Computed values

Compound & Theory & Remark & Result \\
\hline
SiF(CH$_3$)$_3$(ads) → SiF(CH$_3$)$_2$(ads) + CH$_3$(ads) on Mo(110) & harmonic transition-state theory on RPBE//rev-vdW-DF2 & a lower path, on which other bonds change too, may exist; the reactant is unbound in this method, so this means little & log10 of the forward rate constant in s⁻¹ (200 °C) -5.7; log10 of the forward rate constant in s⁻¹ (300 °C) -2.6; log10 of the forward rate constant in s⁻¹ (400 °C) -0.4 \\
CCHO* → CCO* + H* on Ru(10$\bar{1}$1) & harmonic transition-state theory on r2SCAN+rVV10//rev-vdW-DF2 & the same calculation in rev-vdW-DF2 missed its lab check on barriers & log10 of the forward rate constant in s⁻¹ (200 °C) 7.6; log10 of the forward rate constant in s⁻¹ (300 °C) 8.8; log10 of the forward rate constant in s⁻¹ (400 °C) 9.7; log10 of the backward rate constant in s⁻¹ (300 °C, per site at unit coverages) 4.1 \\